DFT results

Calculations on Li on Al's site in alpha-Al2O3 in R-3c (charge -1, spin 1/2, about C1 symmetry, nucleus: Al with 6 O at 1.86 to 1.95 Å, 1.92 Å from the atom with the most spin) with r2SCAN on HSE06 geometries (remark: the isotropic part lacks core polarization) yield an a_iso(²⁷Al) of -16.3 MHz and an axial part b of the aluminum-27 hyperfine interaction (A∥ = A_iso + 2b) of 0.79 MHz.

Calculations on S_N–V_Al in wurtzite AlN (charge 0, spin 1, about Cs symmetry, nucleus: Al with 4 N at 1.87 to 1.89 Å, 1.88 Å from the atom with the most spin, mean of 2 alike) with DD-PBE0 on HSE06 geometries (remark: the isotropic part lacks core polarization) yield an a_iso(²⁷Al) of -14.0 MHz and an axial part b of the aluminum-27 hyperfine interaction (A∥ = A_iso + 2b) of 0.65 MHz.